Calculated properties

Formula & Symmetry & Case & Theory & Remark & Density of electronic states g(E) within roughly 0.4 eV on either side of the Fermi level [states/eV per atom] \\
\hline
Sr2LaRh & Cm & neutral Rh vacancy, 36-atom cell & DFT-PBEsol & doubtful: it relaxed to a cell whose proportions differ from the given one's by over 8% & 0.916 \\
monoclinic In1 Te5 Y6 & C2/m & neutral Y monovacancy (site 1 of 2), 36-atom cell & hybrid DFT (HSE06) & - & 0.306 \\